Computed values

Task: estimate the DFT-r2SCAN result for Nb2MoSi2 (P4/mbm).
Answer: energy above competing phases 36 meV/atom

Q: What does DFT-r2SCAN give for PaZrPt4 (I4mm)?
A: The energy above competing phases is 0 meV/atom and the states at Fermi level is 0.32 per eV per atom.

Task: estimate the DFT-r2SCAN result for Ba3ZnMoO7 (Cmcm).
Answer: energy above competing phases 0 meV/atom

Q: What does r²SCAN+rVV10 give for MoPb12S2 (R3m)?
A: The energy above competing phases is 45 meV/atom and the states at Fermi level is 0.49 per eV per atom.

Q: What does r²SCAN+rVV10 give for BiCr3Se6 (C2/m)?
A: The energy above competing phases is 39 meV/atom.

Q: What does r²SCAN+rVV10 give for LaOsPtSi2 (I-4m2)?
A: The energy above competing phases is 23 meV/atom and the states at Fermi level is 0.32 per eV per atom.

Q: What does DFT-r2SCAN give for Ni3Si7P10 (C2)?
A: The energy above competing phases is 6 meV/atom.

Q: What does DFT-r2SCAN give for LiAl2B4 (Immm)?
A: The energy above competing phases is 4 meV/atom and the states at Fermi level is 0.12 per eV per atom.

Q: What does r²SCAN+rVV10 give for BeICl (Cmmm)?
A: The energy above competing phases is 13 meV/atom.

Q: What does DFT-r2SCAN give for 1H-CaAlSi (P-6m2)?
A: The energy above competing phases is -2 meV/atom.

Task: estimate the DFT-r2SCAN result for Li2PoF6 (P-31m).
Answer: energy above competing phases 9 meV/atom

Task: estimate the r²SCAN+rVV10 result for ZrTiSb (P4/nmm).
Answer: energy above competing phases -53 meV/atom and states at Fermi level 0.65 per eV per atom

Q: What does r²SCAN+rVV10 give for Si(OH)F3 (trifluorosilanol) (C2221)?
A: The energy above competing phases is 24 meV/atom.

Q: What does DFT-r2SCAN give for Cu3Al (P63/mmc)?
A: The energy above competing phases is -1 meV/atom and the states at Fermi level is 0.30 per eV per atom.

Task: estimate the r²SCAN+D4 result for Zr2Se3 (Immm).
Answer: energy above competing phases 55 meV/atom and states at Fermi level 0.45 per eV per atom

Q: What does DFT-r2SCAN give for cristobalite-type phosphoryl nitride (I212121)?
A: The energy above competing phases is -56 meV/atom.